Calculated properties

Formula & Space group & Theory & Remark & Formation energy [eV/atom] \\
\hline
CuRu$_{3}$ & Pm$\bar{3}$m, no. 221 & vdW-DF-cx & doubtful: it includes the strain energy of another functional's geometry & 0.40 \\
MgSn$_{3}$O$_{4}$ & I4mm, no. 107 & DFT-LDA & doubtful: it includes the strain energy of another functional's geometry & -1.78 \\
vacancy-ordered double perovskite cesium hexachlorotellurate(IV) & - & PET-OMAD-S+D3(BJ) (machine-learned potential) & - & -1.49 \\
BaSrScTaO$_{6}$ & F$\bar{4}$3m, no. 216 & r²SCAN & - & -3.51 \\